DFT results

MACE-MPA-0 (machine-learned potential) predicts that Ge₆HfNi₆ [P6/mmm, #191] has a stiffness matrix element C44 of 60.35 GPa, a Poisson's ratio νH in the Hill approximation of 0.295, a speed of sound (longitudinal, polycrystalline) of 5.221 km s⁻¹, a polycrystalline shear wave velocity of 2.814 km s⁻¹ and a Debye temperature from elastic constants of 390.8 K.